crystal	case	functional	remark	minimum bond distance r_min(C–H) [Å]	longest C–H bond [Å]	d(C–Al) [Å]	height along the surface normal, measured from the adsorbate-free slab's topmost heavy atom [Å]
OH-terminated α-cristobalite SiO2(101) bearing 4.9 single Si–OH groups per square nanometer	C atom (bonded to 3 H and Al; one of 5 alike) of intact adsorbed Al2Me6, coverage 0.61 per nm²	r2SCAN+rVV10	partly dissociated, with a bond stretched by over 18%	1.09	1.10	1.96	1.3